Simulation summary

Q: What does DFT (r2SCAN) give for Ti5AuAl2 [I4/mmm]?
A: The EFG Vzz (Au) is 4.10 ×10²¹ V/m², the EFG asymmetry (Au) is 0.00, the magnitude of the Au quadrupole coupling constant is 54.3 MHz and the position of the highest-frequency peak in the gold NQR spectrum is 27.1 MHz.

Q: What does DFT (r2SCAN) give for NbCoIr [P6_3/mmc, #194]?
A: The EFG Vzz (Ir) is -13.4 ×10²¹ V/m², the EFG asymmetry (Ir) is 0.00, the magnitude of the Ir quadrupole coupling constant is 264 MHz and the position of the highest-frequency peak in the iridium NQR spectrum is 132 MHz.

Task: estimate the DFT (r2SCAN) result for Mg2IrZn [Cmcm, #63].
Answer: EFG Vzz (Ir) -9.55 ×10²¹ V/m² and EFG asymmetry (Ir) 0.68

Q: What does DFT (r2SCAN) give for Pd2CuAgAu4 [P4/mmm, #123]?
A: The EFG Vzz (Au) is -2.23 ×10²¹ V/m², the EFG asymmetry (Au) is 0.44, the magnitude of the Au quadrupole coupling constant is 29.5 MHz and the position of the highest-frequency peak in the gold NQR spectrum is 15.2 MHz.

Task: estimate the DFT (r2SCAN) result for Ag4Au4Sn [I4/mmm, #139].
Answer: EFG Vzz (Au) -3.00 ×10²¹ V/m², EFG asymmetry (Au) 0.20, magnitude of the Au quadrupole coupling constant 39.6 MHz and position of the highest-frequency peak in the gold NQR spectrum 20.0 MHz

Q: What does DFT (r2SCAN) give for Zr2AuO [Cmcm, #63]?
A: The EFG Vzz (Au) is 32.2 ×10²¹ V/m², the EFG asymmetry (Au) is 0.19, the magnitude of the Au quadrupole coupling constant is 426 MHz and the position of the highest-frequency peak in the gold NQR spectrum is 214 MHz.

Task: estimate the DFT (r2SCAN) result for Sc5PdPt2 [Pbam, #55].
Answer: EFG Vzz (Pt) 27.2 ×10²¹ V/m² and EFG asymmetry (Pt) 0.95

Task: estimate the DFT (r2SCAN) result for Y5PtAu2 [Pbam, #55].
Answer: EFG Vzz (Pt) 37.8 ×10²¹ V/m², EFG asymmetry (Pt) 0.38, EFG Vzz (Au) -28.9 ×10²¹ V/m², EFG asymmetry (Au) 0.83, magnitude of the Au quadrupole coupling constant 383 MHz and position of the highest-frequency peak in the gold NQR spectrum 212 MHz